DFT results

Crystal  Case  Functional  Remark  ¹¹⁵In NQCC (C_Q) [MHz]  Electric field gradient asymmetry parameter
reduced-density amorphous InGaZnO4 (ρ = 4.75 g cm⁻³)  In atom (with a share of the trapped electrons; neighbours O at 2.10, 2.14, 2.33 and 2.48 Å; nearest metal Zn at 2.66 Å; 2.98 Å from the defect) at interstitial H (charge -1; as a hydroxyl; nearest metals Zn at 2.5 Å, In at 2.6 Å, Zn at 2.6 Å, In at 3.0 Å and Zn at 3.0 Å)  LAK on r²SCAN geometries  such values missed their lab check, which had only other elements; a learned potential made the glass; it may ionize in a larger cell; metals trap two of the electrons, and in HSE06 such forms are almost never as stable as charge +1  -335  0.59